DFT results

## Ba$_{2}$ZnWS$_{6}$ (space group #225)
PET-MAD-S 1.6 (machine-learned potential) results
longitudinal wave speed c$_{L}$ in a polycrystal: 4.654 km s⁻¹
polycrystalline transverse sound velocity: 2.370 km s⁻¹
θ$_{D}$ from elastic constants: 279.4 K

## Sc$_{2}$GaAl$_{2}$N$_{5}$ (space group #160)
r²SCAN0 results
calculated band-gap energy: 2.8 eV

## Hf$_{2}$Ga (space group #139)
DFT (r2SCAN) results
DOS within ~0.2 eV of E$_{F}$: 0.364 states/eV per atom
⟨v$_{F}$⟩: 6.177 10⁵ m/s
ħω_p (directional average): 4.362 eV
basal-plane Drude plasma energy ħω_p: 4.995 eV
free-carrier plasma energy in the c direction: 2.677 eV
orientation-averaged ρλ product: 17.07 10⁻¹⁶ Ω m²

## SrAs (space group #71)
optB88-vdW results
V/N: 33 Å³ per atom

## rock-salt AlAs (space group Fm-3m)
DFT (r2SCAN) results
theoretical density: 4.654 g cm⁻³
average distance from each atom to its closest neighbor: 2.629 Å
a-axis length: 5.259 Å
shortest interatomic distance involving Al: 2.629 Å
expt.: AlAs (F-43m): density 3.73 g/cm³ (300 K)

## InAlPSb (space group #25), at 0.5 GPa
DFT (PBEsol) results
remark: without LO-TO splitting
highest-frequency Γ mode without LO–TO splitting: 372 cm-1

## La3AgAl3Ge2 (space group P-62m)
PET-MAD-S 1.6 (machine-learned potential) results
minimum optical phonon frequency ω$_{min}$ at the Γ point (imaginary modes negative): 53.11 cm-1

## Zn$_{4}$SSe$_{3}$ (space group #215)
DFT (LDA) results
calculated direct band gap: 1.449 eV